Within HSE, Y4ScAlN6 in C2/m (remark: doubtful: the cell and its end members may not have kept one structure) is found to have an energy of mixing ΔE_mix (reference states: Y₂ScN₃ and Y₂AlN₃, both in space group Immm) of 16.83 meV/atom.